Calculations on Eu (Im-3m) with RPBE yield a spin contribution to the Eu magnetic moment of 7.23 μ_B. Experiment gives Eu (bcc, Im-3m) an ordered moment of 5.9 μB (for Eu, neutron diffraction).
Calculations on EuCd2P2 (P-3m1) with revPBE yield a spin contribution to the Eu magnetic moment of 6.79 μ_B.
With DFT (PBE), we obtain for Eu₃S₄ (I4̄3d) a spin contribution to the Eu magnetic moment of 6.43 μ_B.
With optB86b-vdW, we obtain for EuF2 (Fm-3m) a spin contribution to the Eu magnetic moment of 6.71 μ_B.
With r2SCAN meta-GGA, we obtain for EuO (Fm-3m) a spin contribution to the Eu magnetic moment of 6.63 μ_B. In experiments on it, the ordered moment is 6.9 μB (rock salt, for Eu).
Calculations on rock-salt EuTe (Fm3̄m) with PBE0 yield a spin contribution to the Eu magnetic moment of 6.96 μ_B. In the lab, it shows an ordered moment of 6.94 μB (NaCl type, for Eu, extrapolated to 0 K).
Calculations on EuGeLi₂S₄ (I4̄2m) with B3LYP yield a spin contribution to the Eu magnetic moment of 6.92 μ_B.
With rev-vdW-DF2, we obtain for EuGeK₂Se₅ (P2₁/c) a spin contribution to the Eu magnetic moment of 6.72 μ_B.
With AM05, we obtain for EuKPSe₄ (P2₁/m) a spin contribution to the Eu magnetic moment of 6.74 μ_B.
Calculations on B₆Eu (Pm3̄m) with HSEsol yield a spin contribution to the Eu magnetic moment of 6.86 μ_B.
Calculations on Eu₂O₆S (C2/c) with PBE0 yield a spin contribution to the Eu magnetic moment of 5.88 μ_B and a spin contribution to the O magnetic moment of 0.05 μ_B.
With r2SCAN meta-GGA, we obtain for EuGa₂Se₄ (Fddd) a spin contribution to the Eu magnetic moment of 6.89 μ_B.
Calculations on Eu₂O₁₂W₃ (C2/c) with PBE+U yield a spin contribution to the Eu magnetic moment of 6.01 μ_B.
With LAK, we obtain for EuLiPSe₄ (Ama2) a spin contribution to the Eu magnetic moment of 6.89 μ_B.
Calculations on tetragonal EuO₄V (I4₁/amd) with DFT (PBE) yield a spin contribution to the Eu magnetic moment of 6.02 μ_B.
With B3LYP, we obtain for double perovskite Ba₂EuO₆Sb a spin contribution to the Eu magnetic moment of 5.87 μ_B.